First-principles data

Crystal	Symmetry	System	Method	Remark	E_int − E_min, with E_int for the true interstitial and E_min for the lowest-energy form, on a host site [eV]
cubic columbium carbide	Fm-3m, No. 225	interstitial Na diffusion	optB86b-vdW on r2SCAN geometries	not checked against measurements	0.66